Simulation summary

sodium indium telluride Na₄In₂Te₃ [R3̄m] by r2SCAN+rVV10 => B_0 24 GPa
SrCuZnGaS₄ [P3₁] by DFT-r2SCAN => B_0 62 GPa